DFT results

At the DFT (r2SCAN) level, Na$_{2}$MoO$_{6}$Se (#198) shows a highest polar longitudinal frequency of 925 cm-1.
At the DFT (r2SCAN) level, diopside-type MgCaGe$_{2}$O$_{6}$ shows a highest polar longitudinal frequency of 886 cm-1.
At the DFT (r2SCAN) level, Be$_{2}$BaN$_{2}$ (#140) shows a highest polar longitudinal frequency of 1036 cm-1.
According to DFT (r2SCAN), AlBa$_{2}$SbO$_{6}$ (#225) has a highest polar longitudinal frequency of 675 cm-1.